Computed values

boron phosphide (110) with a calcium overlayer
functional: r2SCAN with HSE06 band edges
remark: this method failed a lab check: a barrier's change between two contacts on one III–V crystal; this method failed a lab check: a barrier's change between two nitrides or other such compounds on Si or Ge
Ec − EF at the interface: 1.29 eV
EF − Ev at the interface: 0.65 eV

Cu(111) on MgF2(110) (rutile structure)
functional: r2SCAN+rVV10
remark: this method failed a lab check: a work of adhesion's change between two substrates
ideal work of separation (W_sep): 0.56 J/m²
adhesion energy Wad (capped at twice the metal's surface energy): 0.56 J/m²
angle of contact: 134 degrees

rock-salt magnesium oxide (100)/6H silicon carbide (101̄0) junction
functional: r2SCAN+rVV10
remark: this method missed its lab check
valence band step from the substrate to the film: -0.97 eV
conduction band step from the substrate to the film: 2.45 eV

Cmcm VB(001) on P63/mmc WSe2(0001)
functional: r2SCAN+rVV10 with HSE06 band edges
remark: this method failed a lab check: a barrier's change between two metals on one substrate
Ec − EF at the interface: 0.39 eV
EF − Ev at the interface: 1.02 eV

zinc oxide (0001) with a titanium digermanide overlayer
functional: r2SCAN meta-GGA
areal energy density of the interface: -0.21 J/m²

tetragonal PrSF (001)/tetragonal thorium oxysulfide (001) junction
functional: r2SCAN+rVV10
separation work: 1.50 J/m²
closest atomic contact across the interface: 2.88 Å
interface dipole potential: -0.28 eV

Al₀.₇₅Ga₀.₂₅As₀.₈₁₂₅P₀.₁₈₇₅/InₓGa₁₋ₓP (x = 0.4375) (substrate: GaAs(001))
functional: HSE06 with spin–orbit coupling
conduction band step from the first layer to the second layer: 0.034 eV
valence band step from the second layer to the first layer: -0.020 eV
theoretical Eg(first layer): 1.941 eV
theoretical Eg(second layer): 1.955 eV

film of molybdenum (110) on zinc blende-type boron nitride (110)
functional: r2SCAN+rVV10
interlayer distance at the interface: 1.96 Å

orthorhombic iron monoboride (110)/orthorhombic Sr₃As₄ (110) junction
functional: r2SCAN+rVV10
remark: this method failed a lab check: work of separation
separation work: 1.96 J/m²

cubic hafnium nitride (100)/β′-NbRu (101) junction
functional: r2SCAN+rVV10
separation work: 2.99 J/m²
closest atomic contact across the interface: 2.25 Å
contact potential difference Φ(film) − Φ(substrate): -2.33 eV

WSi₂(110)/Si(111) contact with B dopant atoms on interfacial Si sites, 1.95 × 10¹⁴ atoms per square centimeter
functional: HSE06 hybrid DFT
remark: the contact is strongly strained; a lone dopant may differ; an idealized interface; the same calculation in r2SCAN failed its lab check
energy on the substitutional site in the interior of Si relative to the main interface site: 1.59 eV
energy difference ΔE (substitutional site in the 3rd Si atomic plane minus main interfacial site): 1.01 eV
energy on the Si site in the first atomic layer of WSi₂ relative to the main interface site: 0.00 eV
energy difference ΔE (Si site in the bulk-like region of WSi₂ minus main interfacial site): 1.62 eV

cadmium telluride (110) with a rhodium overlayer
functional: r2SCAN with HSE06 band edges
remark: this method failed a lab check: a barrier's change between two contacts on one III–V crystal; this method failed a lab check: a barrier's change between two nitrides or other such compounds on Si or Ge
Ec − EF at the interface: 0.03 eV
EF − Ev at the interface: 1.22 eV

O-terminated diamond (100) with a VCoSi overlayer
functional: r2SCAN meta-GGA
areal energy density of the interface: -2.73 J/m²

Al/Si junction, Al(001) on Si(001), with substitutional In on the Si site at the interface, 1.69 × 10¹⁴ atoms per square centimeter
functional: r2SCAN meta-GGA
remark: another sort of site lies lower; the contact is strongly strained; a lone dopant may differ; an idealized interface; this method failed its lab check
E(impurity at interface) − E(impurity in bulk Si): -0.99 eV

film of thallium (0001) on boron arsenide (110)
functional: r2SCAN+rVV10 with HSE06 band edges
Ec − EF at the interface: 1.46 eV

film of silver (001) on scandium oxide (110)
functional: r2SCAN+rVV10
remark: this method failed a lab check: a work of adhesion's change between two substrates
ideal work of separation (W_sep): 0.84 J/m²
adhesion energy Wad (capped at twice the metal's surface energy): 0.84 J/m²
angle of contact: 111 degrees